Computed values

Formula  Space group  Method  Result
MgMo2N4  R-3m  DFT (r2SCAN)  bulk modulus 291 GPa
bismuth sulfide (Bi2S3)  R-3m, #166  an optimally tuned hybrid (PBE-based)  tuned share of exact exchange at short range 17.9 %; spread of the Wannier function that it's tuned on 4.32 Å²